With HSE, we obtain for Co3Rh5 (P4/mmm) (on the lattice of Co3Pd5) a net magnetization of 1.52 μ_B/atom.
Calculations on Sc2MnNi (P4/mmm) with PBEsol+SOC yield a net magnetization of 0.68 μ_B/atom.
With GGA-PBEsol, we obtain for Cr4Al11 (P-1) (+3.6% uniaxial strain along [100]) a net magnetization of 0.30 μ_B/atom.
Calculations on Co4Ga3Ge (R3, rhombohedral) with optPBE-vdW yield a net magnetization of 0.22 μ_B/atom.
Calculations on GdLa6Se8 (Fm-3m, cubic) (-3.6% biaxial strain in the (001) plane, other dimensions held) with GGA-PBEsol yield a net magnetization of 0.46 μ_B/atom.
With rVV10+SOC, we obtain for Ge2Os2Pu (I4/mmm, tetragonal) a net magnetization of 0.93 μ_B/atom.
With GGA-PBEsol, we obtain for Fe2OSb (Imma, orthorhombic) a net magnetization of 0.00 μ_B/atom.
Calculations on S3SeVZr (Pm, monoclinic) (+1.5% uniaxial strain along [010], other dimensions held) with r2SCAN+rVV10 yield a net magnetization of 0.17 μ_B/atom.
Calculations on Al2CoO8S (Cmmm, orthorhombic) with GGA-PBEsol yield a net magnetization of 0.08 μ_B/atom.
With GGA-PBEsol, we obtain for CoCu4Sr (P-6m2, hexagonal) a net magnetization of 0.14 μ_B/atom.
With DFT-LDA, we obtain for NpPt (Cmcm, orthorhombic) (+3% biaxial strain in the (001) plane) a net magnetization of 1.91 μ_B/atom.
Calculations on Li6TiY2 (P6/mmm, hexagonal) with r²SCAN yield a net magnetization of 0.18 μ_B/atom.
When FePd3 (Cu3Au type, Pm-3m) is measured, the saturation moment per atom is 1 μB (approximate value). With GGA-PBEsol, we obtain for FePd3 (Pmmn, orthorhombic) (spins up-up-down-down) a net magnetization of 0.00 μ_B/atom.
Calculations on Co5PdPt2 (R3m, rhombohedral) (spins ferromagnetic) with r²SCAN yield a net magnetization of 1.27 μ_B/atom.
Calculations on Co5Ir (P4/mmm) (-1.5% biaxial strain in the (001) plane) with r²SCAN yield a net magnetization of 1.66 μ_B/atom.
With WC, we obtain for Co2Fe6MnNi (P4mm, tetragonal) a net magnetization of 1.96 μ_B/atom.
Calculations on C7H7Cl2CuN7 (P-1) (at 3 GPa) with DD-r2SCANH yield a net magnetization of 0.04 μ_B/atom.
With r²SCAN, we obtain for CoLa3O (Pm-3m, cubic) a net magnetization of 0.31 μ_B/atom.
With r²SCAN, we obtain for BaSe3V (Pm-3m, cubic) a net magnetization of 0.24 μ_B/atom.
Calculations on CrO3Si (Pmma, orthorhombic) (spins up-up-down) with rev-vdW-DF2 yield a net magnetization of 0.27 μ_B/atom.
In experiments on Cu2MnSn (Fm-3m), the saturation moment per atom is 1.02 μB (printed as average moment per Mn atom). With DFT-LDA, we obtain for Cu2MnSn (Fm-3m, cubic) (spins parallel) a net magnetization of 0.90 μ_B/atom.
Calculations on Np3Tl (Pm-3m, cubic) with HISS yield a net magnetization of 3.59 μ_B/atom.
Calculations on B2CrGaO6 (R-3, rhombohedral) (spins parallel) with TASK yield a net magnetization of 0.30 μ_B/atom.
Calculations on Hg3MnSe4 (P-43m, cubic) with GGA-PBEsol yield a net magnetization of 0.62 μ_B/atom.